Calculated properties

- amorphous InGaZnO4 with a low mass density of 4.75 g cm⁻³, O atom (of a hydroxyl; neighbours Ga at 1.89 Å (which has 4 O), In at 2.17 Å (5 O); H at 0.977 Å; 0.98 Å from the defect) at interstitial H (charge +1; as a hydroxyl; nearest metals Ga at 2.5 Å, Ga at 2.7 Å, In at 2.8 Å, Ga at 3.3 Å and Ga at 3.9 Å), 1 eV line broadening, absolute energy scale set by the measured peak of ZnO: r2SCAN with half a core hole (remark: such values missed their lab check; a learned potential made the glass; includes a lasting rearrangement of the glass) oxygen K-edge photoabsorption onset (defined by σ reaching 0.25 Mb) 533.63 eV, centroid energy of the O K-edge absorption spectrum between 528 and 548 eV 540.32 eV, O K-edge XANES peak energy (peak 1 of 2) 539.8 eV, hν at the 2nd of 2 O K-edge absorption maxima 546.4 eV